When Sc$_2$CoNiO$_6$ in No. 14 is calculated with hybrid DFT (HSE06), the total magnetic moment per atom is 0.10 μB/atom.
When In$_2$Ga$_5$P$_5$Sb$_2$ in No. 160 is calculated with SevenNet-0 (machine-learned potential) (remark: without LO-TO splitting), the highest-frequency Γ mode without LO–TO splitting is 345 cm-1.
When KBe2F5 in C2 (+1% uniaxial strain along [001]) is calculated with DFT (r2SCAN), the average volume per atom is 12.9 Å³ per atom.
When Co$_3$Ni in No. 166 is calculated with MEAM (force field), the B$_0$ is 204 GPa.
When Ru2PtNiAl4 in P4mm is calculated with HISS+SOC, the calculated E$_g$ is 0.00 eV.
We ran MACE-MPA-0 (machine-learned potential) on Y4SeO2 in R-3m (remark: without LO-TO splitting) and found that its highest-frequency Γ mode without LO–TO splitting is 273 cm-1.
We ran MACE-MPA-0+D3(BJ) (machine-learned potential) on SOBr$_2$ in No. 11 and found that its average volume per atom is 29.2 Å³ per atom.
We ran PBEsol+DMFT on Fe$_3$RhPt$_2$ in No. 156 and found that its largest paramagnetic-state d-shell local moment at long times is 2.443 μ_B and its maximum instantaneous local moment of a d shell is 2.745 μ_B.
When Pt$_3$Cu$_4$Sn in No. 12 (constrained to the Pt$_3$Pd$_4$Sn lattice) is calculated with optPBE-vdW, the calculated E$_g$ is 0.00 eV.
We ran AM05 on ordered ZnS$_{0.125}$Se$_{0.25}$Te$_{0.625}$ in No. 25 and found that its m$_h$* (harmonic average over directions) is 0.254 m_e.
We ran DFT (r2SCAN) on ScCsTe$_2$O$_8$ in No. 164 (constrained to the ScCsSe$_2$O$_8$ lattice) and found that its m$_e$* is 0.56 m_e.
We ran MS1 on MgIr$_2$Sn$_2$ in No. 59 and found that its DOS near E$_F$ (about ±0.2 eV) is 0.403 states/eV per atom.
We ran r2SCAN+D3(BJ) on TaS$_2$ in No. 166 and found that its E$_f$ is -1.24 eV/atom. Experiment gives TaS2 (hexagonal) a formation enthalpy of -354 kJ/mol, or -1.223 eV/atom (298 K).
When Cu$_3$P$_2$O$_8$ in No. 2 is calculated with DFT (LDA) (remark: not the ground state; doubtful: it includes the strain energy of another functional's geometry), the E$_f$ is -1.73 eV/atom. Experiment gives it a formation enthalpy of -2231.4 kJ/mol (298 K).
We ran r2SCAN+rVV10 on D019 Ni$_3$In and found that its total magnetic moment per atom is 0.21 μB/atom.
We ran DFT-PBEsol on Ti3VB4 in Cm (+0.75% uniaxial strain along [100]) and found that its average volume per atom is 10.0 Å³ per atom.